Computed values

Al2O6ScY [P21/c] / MACE-MPA-0 (machine-learned potential) (remark: without LO-TO splitting) / maximum zone-center phonon frequency (no LO-TO splitting): 792 1/cm
Co4MgO5 [I-4m2] / PET-OMat-S (machine-learned potential) (remark: without LO-TO splitting) / maximum zone-center phonon frequency (no LO-TO splitting): 597 1/cm
ordered Sn0.5Ge0.5S [Cmc21] / vdW-DF-cx (remark: without LO-TO splitting) / maximum zone-center phonon frequency (no LO-TO splitting): 295 1/cm
L10 CoNi, at 10 GPa / MEAM (force field) (remark: without LO-TO splitting) / maximum zone-center phonon frequency (no LO-TO splitting): 335 1/cm
ordered Ga0.5Al0.5P [R3m], +2.4% shear strain between [0001] and [1-100] / PET-OMat-S (machine-learned potential) (remark: without LO-TO splitting) / maximum zone-center phonon frequency (no LO-TO splitting): 441 1/cm
ordered Cd0.875Zn0.125Te [P3m1] / PET-OMat-S (machine-learned potential) (remark: without LO-TO splitting) / maximum zone-center phonon frequency (no LO-TO splitting): 169 1/cm
SnGeO4 [Cmmm], +3% biaxial strain in the (010) plane / DFT (PBE) (remark: without LO-TO splitting) / maximum zone-center phonon frequency (no LO-TO splitting): 704 1/cm
ordered AlSb0.5As0.5 [R3m], -2.4% biaxial strain in the (0001) plane, other dimensions held / DFT (PBE) (remark: without LO-TO splitting) / maximum zone-center phonon frequency (no LO-TO splitting): 364 1/cm